At the LDA (VWN) level, intermetallic TiRhCoAl (P4mm, no. 99) shows an average DOS within approximately ±0.2 eV of the Fermi level of 0.630 states/eV per atom and a Fermi-surface average of vF of 2.667 10⁵ m/s.